Calculated properties

an O vacancy near the interface of amorphous HfO2 on amorphous In2O3, 3.7 Å into the amorphous In2O3 from interface 1, at a site bonded to 3 In by r2SCAN (remark: one site in one model; one charge is only metastable; the glass itself may hold the carrier; a lower structure may be missing; the same calculation in HSE06 missed its lab check) => E_t − E_v (+2/+1), a-In2O3 1.67 eV, E_t − E_v (+2/0), a-In2O3 1.29 eV